Calculated properties

[DFT (LDA)] cristobalite-type BPO4 [I-4] (remark: of the electrons alone, at long wavelengths): optical refractive index = 1.63, birefringence magnitude = 0.00685 [experimental value: refractive index = 1.597 (high-cristobalite type, at 589 nm, mean index), size of the birefringence = 0.0052 (at 1014 nm)]
[DFT (r2SCAN)] double perovskite Ca2InNbO6, on the r2SCAN+D4 structure (remark: of the electrons alone, at long wavelengths): optical refractive index = 2.09, birefringence magnitude = 0.0275
[HSE06+D3] alpha-KNO3 [Pnma] (remark: of the electrons alone, at long wavelengths): optical refractive index = 1.43, birefringence magnitude = 0.156 [experimental value: refractive index = 1.335 (at 589 nm, lower of two listed indices), size of the birefringence = 0.17 (orthorhombic nitre, at 589 nm)]
[HSE06+D3] BaNd2ZnO5 [I4/mcm, no. 140] (remark: of the electrons alone, at long wavelengths): optical refractive index = 2.05, birefringence magnitude = 0.0185
[RPBE] BaNd2Ti3O10 [P21/m, no. 11] (remark: of the electrons alone, at long wavelengths): optical refractive index = 2.30, birefringence magnitude = 0.129
[B3LYP] Na2W2O7 (sodium ditungstate) [Cmce, no. 64] (remark: of the electrons alone, at long wavelengths): optical refractive index = 1.71, birefringence magnitude = 0.174
[BLYP] BaTe4O9 [C2/c] (remark: of the electrons alone, at long wavelengths): optical refractive index = 2.02, birefringence magnitude = 0.245
[DFT (PBE)] green phase Y211 (remark: of the electrons alone, at long wavelengths): optical refractive index = 2.50, birefringence magnitude = 0.468
[revPBE+D3] NaCl-type barium oxide (remark: of the electrons alone, at long wavelengths): optical refractive index = 2.04, birefringence magnitude = 0.000 [experimental value: refractive index = 1.98 (rock-salt, at 589 nm)]
[PBE+D3] Sr(NO3)2 [Pa-3] (remark: of the electrons alone, at long wavelengths): optical refractive index = 1.60, birefringence magnitude = 0.000 [experimental value: refractive index = 1.586 (single crystal, at 589 nm)]
[hybrid DFT (HSE06)] t-selenium (remark: of the electrons alone, at long wavelengths): optical refractive index = 2.31, birefringence magnitude = 0.756 [experimental value: refractive index = 3 (at 589 nm, in the basal plane, 298 K), size of the birefringence = 1.04 (trigonal)]
[DFT (r2SCAN)] Mg4Nb2O9 [P-3c1] (remark: of the electrons alone, at long wavelengths): optical refractive index = 1.95, birefringence magnitude = 0.0195